DFT results

Zr3SeS5 in P31m; r²SCAN+rVV10; total (electronic + ionic) dielectric constant: 31
hexagonal BaMgMo3O8 in P63mc, No. 186, (10-10) slab; r2SCAN; E_surf: 1.0 J/m²
tetragonal Ba3PtS2 in I4/mmm, No. 139; r2SCAN; G-modulus: 24 GPa; E: 60 GPa
FeGaAl2O6 in R3, temperature: 300, grain: 20; r²SCAN+U; Γ_4ph/Γ_total of heat-carrying phonons at 300 K (r2SCAN+U, BTE): 3.0 %; Λ_50 (r2SCAN+U phonon BTE, 300 K): 77.1 nm